DFT results

crystal & space group & system & functional & M$_{tot}$ per cell [Bohr magnetons] & maximum local spin moment [Bohr magnetons] \\
\hline
triclinic Rb$_2$ZnP$_2$Se$_6$ & P-1 & chlorine on the selenium site (site 5 of 6), 1-in-24 replacement & LDA & 1 & 0.328 \\